Calculated properties

Crystal; Space group; Case; Method; Remark; Result
reaction AlH2(Cp)* → AlH2* + (Cp)* on Al/Cu-terminated θ-CuAl2(101); -; -; harmonic transition-state theory on r²SCAN+rVV10//rev-vdW-DF2; "the same calculation in rev-vdW-DF2 missed its lab check on barriers; no saddle was found on the path"; "log10(k1/s⁻¹), forward step, T = 200 °C 8.0; log10(k1/s⁻¹), forward step, T = 300 °C 9.0; log10(k1/s⁻¹), forward step, T = 400 °C 9.7; log10 of the reverse rate coefficient in s⁻¹ per surface site at 300 °C, for unit coverages of the reacting species 9.1; reactive sticking coefficient at 300 °C (log10) 0.0"
hydroxylated monoclinic HfO2(-111), with 2.3 terminal OH and 2.3 bridging OH per nm²; -; "band of the bend of OH bonded to two Hf (the lower in wavenumber of 2 such; one mode per cell) at the reacting site before the step OH* + MeSO3H → O3SMe* + H2O, 1.3 nm² cell"; PBEsol; not checked against measurements; IIR per cell (E ⊥ surface) 25 km/mol
aluminum nitride (AlN); -; calcium–zirconium complex (Ca_Al–Zr_Al), ground-state structure at each charge state q; HSE06; not checked against measurements; "relaxation volume in charge state +1 with the Fermi level at the valence band maximum 20.0 Å3; relaxation volume ΔV_rel of the +1 charge state, Fermi energy at the conduction band edge 27.0 Å3; strain derivative of the defect formation energy, dE_f/dε, for biaxial tension in the (001) plane, q = +1, EF at the VBM -410 meV/%; strain sensitivity of the defect formation energy under [100] uniaxial tensile stress, signed minimum over orientations (q = +1, Fermi level at VBM) -163 meV/%; formation energy change per unit tensile strain under [100] uniaxial stress, highest value over orientations, q = +1, EF at the valence band maximum -135 meV/%"
amorphous In-Ga-Zn-O (In:Ga:Zn = 3:2:1); -; In atom (bonded to 5 O at 2.08 to 2.25 Å), defect-free, melt-quenched sample 7; HSE06 on r²SCAN geometries; "such values missed their lab check, which had only other elements; a learned potential made the glass"; indium-115 quadrupolar coupling C_Q 224 MHz
(101) face of α-cristobalite (SiO2) bearing 4.9 single silanols (≡Si–OH) per square nanometre; -; "reaction In-O-H* + SiCl4 → In-O-SiCl3* + HCl (next cycle's ligand exchange; following O-H* + InMe3 → O-InMe2* + CH4 and then O-InMe2* + H2O → O-InMe(OH)* + CH4 and then O-InMe(OH)* + H2O → O-In(OH)2* + CH4; the grafted In is bonded to one O and one OH of the surface), in-plane supercell area of 1.63 nm²"; RPBE//r²SCAN+rVV10; "r2SCAN+rVV10 missed its lab check on barriers; a lower path may exist; other bonds change too; the starting surface has a lower form"; "activation barrier from an intermediate 1.08 eV; E(TS) − E(separated reactants) 0.66 eV; reverse activation energy from an intermediate 1.33 eV"
otherwise H-passivated Ge(001)-2×1 surface; -; "reaction SiHCl3(g) → SiHCl2* + Cl* (dissociative adsorption; SiHCl2 goes to the Ge atom and Cl to the B atom) at the two atoms of one dimer (bare Ge and bare B), A = 2.56 nm² per surface cell"; transition-state theory on RPBE//r²SCAN+rVV10; r2SCAN+rVV10 missed its lab check on barriers; "log₁₀ of the rate of crossing the barrier from the gas, per free site, in s⁻¹, at p = 1 Torr and T = 300 °C -6.3; log₁₀ of the rate of crossing the barrier from the gas, per free site, in s⁻¹, at p = 1 Torr and T = 400 °C -5.2; log₁₀ of the rate of crossing the barrier from the gas, per free site, in s⁻¹, at p = 1 Torr and T = 500 °C -4.4"
initially clean α-Al2O3(1-102) surface after adsorption of 6.6 HBr molecules per nm²; -; surface area of 1.22 nm² per cell; r²SCAN+rVV10; a rebuilt layer, which a real surface needn't reach; "mean Bader charge before the modification, lifted surface Al bonded to 2 Br of the added atoms 2.58 e; final mean Bader charge on lifted surface Al with 2 bonds to added Br 2.49 e; mean interatomic distance r(Al–O) in the unmodified structure for back bonds that remain intact when surface Al binds 2 added Br and is lifted 1.800 Å; average length of the intact Al–O back bonds after surface modification (lifted surface Al bonded to 2 added Br) 1.789 Å"
4H-silicon carbide; P63mc, #186; fluorine–gallium complex (F_C–Ga_Si), 4H polytype, charge +1, spin 1/2, on the hexagonal site of Si and the quasi-cubic site of C, about C1 symmetry, nucleus: C with 4 Si at 1.88 to 1.89 Å, 4.59 Å from the atom with the most spin; HSE06; this charge is never the stable one; "carbon-13 contact hyperfine coupling 15.9 MHz; ¹³C anisotropic hyperfine parameter b (A∥ = a + 2b) 1.30 MHz; atomic spin population (Voronoi partitioning) 0.014 electrons; Ns↑ − Ns↓ in the atom's PAW sphere 0.002 electrons; p-projected spin magnetization within the atom's PAW sphere 0.007 electrons"
F-terminated m-ZrO2(-111) (18.0 F nm⁻²); -; "reaction Zr(py)* + 4 F* → Zr vacancy + ZrF4(py)(g) (py = pyridine) at a top Zr atom (originally bonded to 6 F; already out on the surface, 6.4 Å from its lattice site), rebuilt surface, 1.33 nm² simulation cell"; rev-vdW-DF2//r²SCAN+rVV10; "not checked against measurements; includes a rearrangement of the surface; the surface has many rebuilt forms, and lower ones may exist; the surface is metastable, as it has a lower form"; energy change on desorption of the etch product 2.51 eV
Ru on a Sc site at the Σ3 (112)[1-10] symmetric tilt grain boundary of L1_2-ordered Al3Sc; -; on the most open Sc site of the GB, 1 solute/1.64 nm²; r2SCAN; not checked against measurements; energy change on moving the solute from a substitutional site in bulk Al3Sc to the segregation site -0.93 eV
CaMgSi2O6 (amorphous); -; reaction Mg-O + NH3 → Mg-NH2 + H-O of one molecule with one Mg-O bond, at one 1.97 Å bond picked for a low product, with the attacked Mg bonded to 4 O, and the leaving O to 1 Si and 2 Mg at angles of 112° and 125° to the bond, in the product; r²SCAN+rVV10; "a learned potential made the glass; other bonds change too; the attacked bond doesn't fully break"; "Mg–O distance for the scissile bond (attacked to departing atom) 2.05 Å; Mg···N separation of the attacked centre and the guest molecule's N 2.11 Å; separation between the incoming molecule's N and the transferred H 3.70 Å; separation between the departing oxygen and the hydrogen being transferred 0.98 Å"
monoclinic zirconia; -; antimony substitutional on zirconium (Sb_Zr), total magnetic moment 1 μB for q = 0 and 0 μB for q = -1; HSE06; "one charge is never the lowest (negative U); the host also self-traps holes; such values missed their lab check"; PL band width W(0 K) for hole capture by the -1 state 0.53 eV
the gas-phase ligand exchange RhCl(PF3)2 + SiH(CH3)3 → RhH(PF3)2 + SiCl(CH3)3; -; -; transition-state theory with Eckart tunneling on ωB97M-V//ωB97X-D3(BJ); "not checked against measurements; one step's saddle wasn't found in DFT; overstated, as the saddle lies below the reactants"; "log10 per-collision reaction probability (HPL, 100 °C) 0.0; log10 per-collision reaction probability (HPL, 200 °C) -0.1; log10 per-collision reaction probability (HPL, 300 °C) -0.7; log10 per-collision reaction probability (HPL, 400 °C) -1.5"
RuTi; Pm-3m; Li migration by the vacancy mechanism, on Ti's site, paired with a vacancy of Ti; RPBE on r²SCAN geometries; "the same calculation in r2SCAN missed its lab check; may not be converged with the cell's size; an upper bound"; activation energy for diffusion with a frozen-in vacancy concentration 2.87 eV
superlattice of alternating (100) layers of anatase TiO2 and SiO2; -; 2 and 1 cation planes in turn, stress-free, space group P1, the ideal anatase cell's axes, single domain at 0 K and fixed strain; PBEsol; the same calculation in r2SCAN+rVV10 missed its lab check; "smallest eigenvalue of the static dielectric tensor 21.7; middle eigenvalue of the static dielectric tensor 28.8; largest eigenvalue of the static dielectric tensor 37.0"
Ge–Ge oxidation by HOCl(aq) in the GeH2(GeH3)-GeH3 cluster model of Ge; -; 3 additional explicit water molecules, 1 M etchant, single-step oxidation; PBE0-D3(BJ)/SMD//B3LYP-D4; "this method missed its lab check; B3LYP-D4 and ωB97M-V disagree, so the saddle may be misplaced; only the oxidant's O transfer was searched, and its Cl transfer may be much faster; ωB97M-V's barriers for Ge and SiGe are far above those from measured etch rates"; log10(k_Eyring/s⁻¹) per bond at 25 °C with 1 mol/L etchant -7.8